## H_i in amorphous InGaZnO4, number of atoms: 168, sample index: 4
r²SCAN results
remark: a learned potential made the glass; not checked against measurements; the RPA puts such levels lower in energy
transition level below conduction band (+1/-1, between each charge's most stable site, counting only the hydride at -1): -1.03 eV